Simulation summary

the gas-phase dissociation GeCl2(NEtMe) → GeCl(NEtMe) + Cl
functional: CCSD(T)//ωB97X-D3(BJ)
remark: not checked against measurements
energy required to break the bond at T = 0 K: 1.90 eV

gas-phase dissociation Cu(acac)(py) → Cu(acac) + pyridine, acac: acetylacetonato, py: pyridine
functional: B2GP-PLYP-D3(BJ)//ωB97X-D3(BJ)
remark: not checked against measurements
energy required to break the bond at T = 0 K: 1.44 eV

gas-phase dissociation SbMe2(tBu) → SbMe2 + tBu
functional: ωB97M-V//ωB97X-D3(BJ)
remark: not checked against measurements
energy required to break the bond at T = 0 K: 2.15 eV

gas-phase dissociation WCl5(OSiMe3) → WCl4(OSiMe3) + Cl
functional: B2GP-PLYP-D3(BJ)//ωB97X-D3(BJ)
remark: not checked against measurements
energy required to break the bond at T = 0 K: 2.41 eV

gas-phase reaction LaCl3(C5H5N) → LaCl3 + C5H5N, py: pyridine
functional: PBE0-D3(BJ)//ωB97X-D3(BJ)
remark: not checked against measurements
energy required to break the bond at T = 0 K: 1.37 eV

the gas-phase dissociation PMe2(OSiMe3) → PMe2 + OSiMe3
functional: CCSD(T)//ωB97X-D3(BJ)
remark: not checked against measurements
energy required to break the bond at T = 0 K: 4.37 eV

gas-phase dissociation Hf(OMe)3(OSiMe3) → Hf(OMe)2(OSiMe3) + OCH3
functional: r²SCAN-D4//ωB97X-D3(BJ)
remark: not checked against measurements
energy required to break the bond at T = 0 K: 4.90 eV

vapor-phase PCl2(NiPr2) splitting into neutral PCl2 and NiPr2 fragments
functional: ωB97M-V//ωB97X-D3(BJ)
remark: not checked against measurements
energy required to break the bond at T = 0 K: 3.14 eV

gas-phase dissociation ZnCl2(NCMe) → ZnCl(NCMe) + Cl, NCMe: acetonitrile
functional: CCSD(T)//ωB97X-D3(BJ)
remark: not checked against measurements
energy required to break the bond at T = 0 K: 4.68 eV

gas-phase dissociation PdF(acac) → Pd(acac) + F, acac: acetylacetonato
functional: r²SCAN-D4//ωB97X-D3(BJ)
remark: not checked against measurements
energy required to break the bond at T = 0 K: 3.83 eV

gas-phase dissociation Cu(MeCp)2 → Cu(MeCp) + MeCp
functional: r²SCAN-D4//ωB97X-D3(BJ)
remark: not checked against measurements
energy required to break the bond at T = 0 K: 2.58 eV

the gas-phase dissociation Cr(CO)5(PF3) → Cr(CO)4(PF3) + CO
functional: B2GP-PLYP-D3(BJ)//ωB97X-D3(BJ)
remark: not checked against measurements
energy required to break the bond at T = 0 K: 2.13 eV

the gas-phase dissociation Hnacnac → CH3NHC(CH2)CHC(CH3)NCH3 + H, parent molecule: N,N'-dimethyl-2,4-pentanediimine (enamine)
functional: CCSD(T)//ωB97X-D3(BJ)
remark: not checked against measurements
energy required to break the bond at T = 0 K: 3.74 eV

the gas-phase dissociation WO2(OtBu)2 → WO2(OtBu) + OtBu
functional: B2GP-PLYP-D3(BJ)//ωB97X-D3(BJ)
remark: not checked against measurements
energy required to break the bond at T = 0 K: 5.02 eV

gas-phase dissociation Y(OH)(OEt)2 → Y(OH)(OEt) + OEt
functional: B2GP-PLYP-D3(BJ)//ωB97X-D3(BJ)
remark: not checked against measurements; a structure keeps a stray imaginary mode
energy required to break the bond at T = 0 K: 4.73 eV

gas-phase dissociation SiPhCl2 → SiCl2 + Ph
functional: CCSD(T)//ωB97X-D3(BJ)
remark: not checked against measurements
energy required to break the bond at T = 0 K: 2.48 eV

vapor-phase SnF4(AsH3) splitting into neutral SnF4 and AsH3 fragments
functional: CCSD(T)//ωB97X-D3(BJ)
remark: not checked against measurements
energy required to break the bond at T = 0 K: 0.38 eV

the gas-phase dissociation C5Me5H → C10H15 (SMILES [CH2]C1=C(C)C(C)C(C)=C1C) + H, parent molecule: pentamethylcyclopentadiene
functional: CCSD(T)//ωB97X-D3(BJ)
remark: not checked against measurements
energy required to break the bond at T = 0 K: 3.66 eV

gas-phase reaction MoCl5(C5H5N) → MoCl5 + C5H5N, py: pyridine
functional: B2GP-PLYP-D3(BJ)//ωB97X-D3(BJ)
remark: not checked against measurements
energy required to break the bond at T = 0 K: 1.24 eV

gas-phase dissociation TeMePh → TePh + CH3
functional: r²SCAN-D4//ωB97X-D3(BJ)
remark: not checked against measurements
energy required to break the bond at T = 0 K: 1.97 eV

the gas-phase dissociation WCl5(NiPr2) → WCl5 + NiPr2
functional: B2GP-PLYP-D3(BJ)//ωB97X-D3(BJ)
remark: not checked against measurements
energy required to break the bond at T = 0 K: 2.37 eV

gas-phase dissociation ZrH(iPr)3 → Zr(iPr)3 + H
functional: PBE0-D3(BJ)//ωB97X-D3(BJ)
remark: not checked against measurements
energy required to break the bond at T = 0 K: 3.13 eV

LaCl3(CO) → LaCl2(CO) + Cl (gas phase)
functional: r²SCAN-D4//ωB97X-D3(BJ)
remark: not checked against measurements
energy required to break the bond at T = 0 K: 4.69 eV

the gas-phase dissociation ScCp2Br → ScCp2 + Br
functional: B2GP-PLYP-D3(BJ)//ωB97X-D3(BJ)
remark: not checked against measurements
energy required to break the bond at T = 0 K: 4.56 eV

the gas-phase dissociation Cu(nacnac)(PF3) → Cu(PF3) + nacnac, nacnac: N,N'-dimethyl-2,4-pentanediiminato
functional: r²SCAN-D4//ωB97X-D3(BJ)
remark: not checked against measurements
energy required to break the bond at T = 0 K: 4.62 eV

gas-phase dissociation LaCl2(NHtBu) → LaCl2 + NHtBu
functional: r²SCAN-D4//ωB97X-D3(BJ)
remark: not checked against measurements
energy required to break the bond at T = 0 K: 3.77 eV

gas-phase dissociation Si(OH)(OMe)3 → Si(OMe)3 + OH
functional: CCSD(T)//ωB97X-D3(BJ)
remark: not checked against measurements
energy required to break the bond at T = 0 K: 5.94 eV

gas-phase dissociation Hf(OMe)4(py) → Hf(OMe)4 + pyridine, py: pyridine
functional: B2GP-PLYP-D3(BJ)//ωB97X-D3(BJ)
remark: not checked against measurements
energy required to break the bond at T = 0 K: 0.72 eV

gas-phase dissociation Co(allyl)(CO)2 → Co(allyl)(CO) + CO
functional: CCSD(T)//ωB97X-D3(BJ)
remark: not checked against measurements; some of this molecule's thresholds have a large triples correction
energy required to break the bond at T = 0 K: 2.17 eV

gas-phase dissociation In(NH2)(NHtBu)2 → In(NHtBu)2 + NH2
functional: B2GP-PLYP-D3(BJ)//ωB97X-D3(BJ)
remark: not checked against measurements
energy required to break the bond at T = 0 K: 2.99 eV

gas-phase dissociation Hf(OMe)4(SMe2) → Hf(OMe)3(SMe2) + OCH3
functional: B2GP-PLYP-D3(BJ)//ωB97X-D3(BJ)
remark: not checked against measurements
energy required to break the bond at T = 0 K: 5.19 eV

vapor-phase TaCl5(OH2) splitting into neutral TaCl5 and H2O fragments
functional: CCSD(T)//ωB97X-D3(BJ)
remark: not checked against measurements
energy required to break the bond at T = 0 K: 0.73 eV